titanium vanadium oxide (TiVO₄) (No. 65) / WC / net moment: 0.17 μB per atom
Fe2C (Pnnm) / WC / net moment: 1.01 μB per atom [expt.: Fe2C (χ, C2/c): saturation moment per atom = 1.17 μB]